DFT results

When the band of the wag of CH2 bonded to C and N (one mode per cell) at the reacting site after the step (O)2Hf(NEtMe)2* + H2O → (O)2Hf(NEtMe)(OH)* + HNEtMe (earlier: Hf(NEtMe)4 binds at O-H and loses NEtMe as HNEtMe, then the grafted group loses NEtMe as HNEtMe to another O-H) on amorphous SiO2 with a surface OH density of 4.1 nm⁻² (1.5 nm² cell) is calculated with rev-vdW-DF2 (remark: not checked against measurements; one small patch, and a learned potential made the glass; the product may have lower forms), the infrared intensity per cell for polarization perpendicular to the surface is 0.1 km/mol.